Calculated properties

## SbScTe (010) surface in No. 62, 6.1 Å slab
r²SCAN results
work function Φ: 4.7 eV